DFT results

Bi2CN2O2 (No. 164), -2.4% biaxial strain in the (10-10) plane; r2SCAN meta-GGA; mean atomic volume 15.3 A^3/atom